DFT results

Formula; Space group; Theory; Remark; K2CdSnS4–Na2CdSnS4 mixing energy (I-4 endmembers as reference) [meV per atom]
KNaCdSnS4; I-4; r²SCAN+D3(BJ)-ATM; doubtful: the cell and its end members may not have kept one structure; -19.98